[r2SCAN+D3(BJ)] yttrium orthovanadate (I41/amd): formation energy per atom = -3.31 eV per atom
[r2SCAN+D3(BJ)-ATM] Zn2Ba2Sb2O (P63/mmc): cell volume per atom = 26.1 Å³/atom
[r2SCAN+rVV10] Co3Nb (Fmmm): average DOS within approximately ±0.4 eV of the Fermi level = 0.862 states/eV per atom, spin polarization near E_F = -62.01 %, largest atomic spin magnetic moment = 1.263 μB
[DSH] BaSrSc4S4Se4 (C222): calculated band gap = 4.18 eV
[N12] lanthanum yttrium oxide (P21/m) (remark: doubtful: it includes the strain energy of another functional's geometry): formation energy per atom = -3.42 eV per atom
[HSE06] Cu2Nb (I4/mmm) (remark: doubtful): average electron speed at the Fermi level = 6.144 10⁵ m/s
[r²SCAN] MoBa3O6 (C2/m), (010) biaxial strain, ε = +1%: energy difference ΔE with respect to the unstrained lattice = 1.653 meV/atom, average in-plane normal stress (+ tensile, − compressive) = 1.547 GPa
[r2SCAN+D3(BJ)] Ta2BaAs2O11 (R-3m): cell volume per atom = 15.4 Å³/atom
[r2SCAN+SOC] VHfGe2 (Imm2): average DOS within approximately ±0.2 eV of the Fermi level = 0.772 states/eV per atom, average electron speed at the Fermi level = 2.336 10⁵ m/s
[LDA] Ga2B2AsPSb2 (C2) (remark: doubtful: the gap is so narrow that the bands may be inverted): m_h* (harmonic average over directions) = 0.215 m0
[r2SCAN+rVV10] Zr3SSe3Te2 (P3m1) (remark: without LO-TO splitting): highest-frequency Γ mode without LO–TO splitting = 299 cm-1
[PBEsol] Al3Sc3P2O6 (C2/m): formation energy per atom = -2.39 eV per atom
[TM] BaRu (P63/mmc): formation energy per atom = 0.57 eV per atom
[MACE-MPA-0 (machine-learned potential)] TiGeAs (P4/nmm): formation energy per atom = -0.56 eV per atom
[PBEsol+D4] GaB3N4 (P-43m): m_h* (harmonic average over directions) = 0.685 m0, Hill-averaged shear modulus G_H = 242.3 GPa, polycrystalline Young's modulus (Hill) = 581.0 GPa, highest phonon frequency at q = 0 for the cell used in the calculation = 1025 cm-1, GaN–BN mixing energy (F-43m endmembers as reference) = 331.9 meV/atom, Poisson's ratio (Voigt–Reuss–Hill average) = 0.199
[WC] Ba2Sb2O7 (Imma) (remark: doubtful: it includes the strain energy of another functional's geometry): formation energy per atom = -2.02 eV per atom
[r2SCAN+D3(BJ)] Cs2NaGaH6 (Fm-3m): frequency of the lowest Γ-point optical mode (negative values denote imaginary frequencies) = 83.01 cm-1, direction-averaged optical dielectric constant = 3.784, n_avg (long-wavelength limit, mean over directions) = 1.945, n_e − n_o = 0.000
[LDA] Ba2GaTaO6 (Fm-3m): m_h* (harmonic average over directions) = 1.222 m0
[HSE12+SOC] Al2RhNi (P3m1): average DOS within approximately ±0.2 eV of the Fermi level = 0.366 states/eV per atom, average electron speed at the Fermi level = 5.960 10⁵ m/s
[PBEsol] SnAg2STe2 (P3m1): formation energy per atom = -0.12 eV per atom
[r²SCAN] Na2MgHgF6 (R3): frequency of the lowest Γ-point optical mode (negative values denote imaginary frequencies) = 104.6 cm-1, direction-averaged optical dielectric constant = 2.213, n_avg (long-wavelength limit, mean over directions) = 1.488, n_e − n_o = -0.005
[r²SCAN] NiSrBr6 (R-3m): cell volume per atom = 30.5 Å³/atom
[MACE-MPA-0 (machine-learned potential)] Ti2Te (P63/mmc), using the Pt2Te cell parameters (remark: without LO-TO splitting): highest-frequency Γ mode without LO–TO splitting = 278 cm-1
[LDA] BiNiLa (F-43m): cell volume per atom = 23.7 Å³/atom